First-principles data

Calculations on Cu₃Ga₃Si₅P₈S₄ [P1] with HSE yield a magnetic moment of 0.0 μB per atom.
Calculations on In₆Sb₂As₃P [P1] with r2SCAN+rVV10 yield a magnetic moment of 0.0 μB per atom.
With r2SCAN+rVV10, we obtain for Ta₃Ru₈Al₃Sn₂ [R-3m] a magnetic moment of 0.0 μB per atom.
Calculations on TiO₂ (titanium dioxide) [P2₁/c] with HSE yield a magnetic moment of 0.0 μB per atom.
Calculations on Gd8Si4O19 [P1] with r²SCAN (remark: the magnetic order is undecided) yield a magnetic moment of 0.0 μB per atom.
With r²SCAN, we obtain for Y₅TaWO₁₂ [P-1] a magnetic moment of 0.0 μB per atom.
Calculations on BaMg2Bi2 [R-3m] with HSE06+D3 yield a magnetic moment of 0.0 μB per atom.
Calculations on Cu3Au-type ScIr₃ with r²SCAN yield a magnetic moment of 0.0 μB per atom.